When SnSi2Ge3 [I-4m2] is calculated with SevenNet-0 (machine-learned potential) (remark: without LO-TO splitting), the ω$_{max}$(Γ) is 334 1/cm.

We ran LDA on the (0001) surface plane of Co1 Ni3 [P6$_{3}$/mmc] (8.0 Å slab) and found that its WF is 5.31 eV.